* hexagonal cesium chromium bromide (Cs₃Cr₂Br₉) [P6₃/mmc], (10-10) facet, outermost layer half a plane of Cs, subsurface Br: r²SCAN+U+rVV10 Cs surface-atom displacement along the outward normal, referenced to the slab center -0.13 angstrom
* NdB3O6 [C2/c], Si on B's site, site 8f at 0.23 0.43 0.08, in the growth that favours it most: r²SCAN with HSE06 band edges formation energy for EF in the middle of the band gap 0.72 eV
* ordered inverse spinel zinc orthotitanate, F replacing O, site 8d at 0.02 0.26 0.25: r²SCAN with HSE06 band edges (remark: further charges may be stable) transition level ε(+1/0) measured from the VBM 3.54 eV, transition level ε(+1/0) measured down from the CBM 0.62 eV
* 4M-yttrium fluoroselenide, Se-on-F antisite, site 2e at 0.55 0.25 0.04: hybrid DFT (HSE06) transition level ε(+1/-1) measured from the VBM 1.39 eV, transition level ε(+1/-1) measured down from the CBM 1.66 eV